{"formula": "hydrogenated a-SiCN containing 39 atom % H (Si₃₆N₂₂C₂₈H₅₄ supercell)", "case": "reaction Si-N + CH3OH → Si-OCH3 + H-N of one molecule with one Si-N bond, single representative site, r(Si–N) = 1.76 Å, 4 N on the attacked Si, 1 H + 2 Si on the leaving N, angles to the bond 112°/113°", "xc": "PBE0-D3(BJ) on r²SCAN+rVV10 geometries", "remark": "not checked against measurements; the glass is a bond-switching model", "energy of the unreacted molecule adjacent to the bond vs. the isolated molecule and guest-free glass [eV]": -0.64}